r2SCAN+rVV10 run on EtCpH adsorbed on α-cristobalite SiO2(101) with 4.9 single silanols per nm², coverage 0.61 per nm², intact (remark: this method missed its lab check) finished: adsorption energy, negative when adsorption is favourable = -0.73 eV